crystal; space group; system; method; theoretical min. direct gap [eV]; measured
InGaSe2; P3m1, #156; isolated sheet, 3 ML; HSE06@PBE; 1.461; -
hexagonal GeO2; -; (0001) slab, 9.6 Å slab; r2SCAN; 3.986; bulk GeO2 (hexagonal, quartz type, P3121): band gap = 6.6 eV
HfZrO4; Pmmn, #59; (010) slab, 5.4 Å slab; HSE03; 3.784; -
MgCdZn2O4; P3m1, #156; -; PBEsol+D3(BJ); 0.538; -
brucite H2MgO2; P-3m1; sheet, 2 layers; HSE06@PBE; 5.022; -
beta-Y2Si2O7; C2/m, #12; (110) slab, 5.4 Å slab; HSE03; 5.065; -
rock-salt LiCl; Fm-3m, #225; -; PBE+D3; 6.519; band gap = 9.5 eV (NaCl structure, approximate value)
defect stannite ZnGa2S4; -; -; HSE06+D4; 3.161; -
PbCdSSe; R3m, #160; (11-20) slab, 4.0 Å slab; HSE06@PBE; 2.908; -
GaAl2P3; Imm2; (010) surface, 11.6 Å film; GLLB-SC; 2.837; -
beta-GaS; P6_3/mmc, #194; -; LDA; 1.357; smallest direct gap = 3.1 eV (hexagonal layered)
ZrSiN2F2; -; (010) film, about 7 Å thick (on the ordered crystal's own axes), with Br for the outermost F; HSE06@PBE; 4.291; -